Crystal	Case	Method	Remark	ΔE relative to 0.5 TiO2 (rutile) + 0.5 GeO2 (rutile) [meV per formula unit]
a (100) superlattice of rutile TiO2 and GeO2	1 and 1 cation planes in turn, stress-free	DFT (LDA)	not checked against measurements	12.3